Calculated properties

Q: What does r2SCAN shifted to the HSE06 gap give for YbY<sub>2</sub>S<sub>4</sub> in #122?
A: The refractive index in the long-wavelength limit is 2.75, the high-frequency dielectric constant is 7.58, the n(589 nm) is 3.40, the birefringence Δn at long wavelengths is 0.049, the birefringence at a wavelength of 589 nm is 0.360 and the absorption threshold for vertical transitions at α = 1 μm⁻¹ is 1.76 eV.

Q: What does r2SCAN give for LaRhZn in #62?
A: The zinc electric field gradient (V<sub>zz</sub>) is -1.19 ×10²¹ V/m², the Zn quadrupolar asymmetry parameter η<sub>Q</sub> is 0.56, the abs(C<sub>Q</sub>) for Zn is 3.52 MHz and the position of the highest-frequency peak in the zinc NQR spectrum is 1.00 MHz.

Q: What does r2SCAN+rVV10 shifted to the HSE06 gap give for HfSnS<sub>4</sub> in #10?
A: The refractive index in the long-wavelength limit is 2.76, the high-frequency dielectric constant is 7.61, the n(589 nm) is 3.24, the birefringence Δn at long wavelengths is 0.380, the birefringence at a wavelength of 589 nm is 0.992 and the absorption threshold for vertical transitions at α = 1 μm⁻¹ is 1.87 eV.

Q: What does r2SCAN+rVV10 give for C<sub>10</sub>H<sub>15</sub>N<sub>3</sub>O<sub>2</sub> in #13?
A: The nearest-neighbour bond length d(H–N) is 1.01 Å, the nearest-neighbour bond length d(C–H) is 1.08 Å, the nearest-neighbour bond length d(O–N) is 1.25 Å and the nearest-neighbour bond length d(C–N) is 1.35 Å.